Crystal	Symmetry	System	Method	Remark	Result
PF3	#40	-	G0W0+BSE	-	median optical excitation energy 13.68 eV
CoMn7B4	#38	-	PET-OMat-S (machine-learned potential)	-	formation energy from the elements -0.40 eV/atom
NiH3	Pm-3m	-	rSCAN	-	volume per atom 4.6 Å³ per atom
ordered Cd0.2Zn0.8S0.4Se0.6	#44	-	PET-OMat-S (machine-learned potential)	-	formation energy from the elements -0.71 eV/atom
TiGeO4	I41/amd	on the lattice of ZrGeO4	PET-OMat-S+D3(BJ) (machine-learned potential)	-	Hill shear modulus 31.82 GPa; Young's modulus (Voigt–Reuss–Hill average) 86.95 GPa; C11 161.2 GPa; C12 28.17 GPa; C13 104.7 GPa; C33 304.3 GPa
Zr4PtCu	I422	-	DFT-LDA	doubtful: it includes the strain energy of another functional's geometry	formation energy from the elements -0.46 eV/atom
Ti7Ni6	#166	-	BEEF-vdW	doubtful: it includes the strain energy of another functional's geometry	formation energy from the elements -0.34 eV/atom
MgSnB4	#191	-	mBEEF	-	average DOS within approximately ±0.2 eV of the Fermi level 0.232 states/eV per atom